* ordered NaBr0.75Cl0.25 (Pm-3m, no. 221), pressurized to 2 GPa: BLYP hole effective mass mh* harmonically averaged over directions 1.074 m_0
* Sr2Ca2As2O (Cmm2), +1% biaxial strain in the (100) plane: rev-vdW-DF2 hole effective mass mh* harmonically averaged over directions 0.337 m_0
* ScBiAl2O6 (R3, no. 146), biaxial ε∥ = +1%, (0001) plane: r2SCAN hole effective mass mh* harmonically averaged over directions 1.611 m_0, E(ε) − E(0) 2.810 meV atom⁻¹, mean in-plane stress (negative in compression) 4.609 GPa
* Mg2ZnO3 (P-3m1, no. 164), +1% biaxial strain parallel to (11-20), zero out-of-plane strain: optB88-vdW hole effective mass mh* harmonically averaged over directions 1.136 m_0, E(ε) − E(0) 2.525 meV atom⁻¹, mean in-plane stress (negative in compression) 4.065 GPa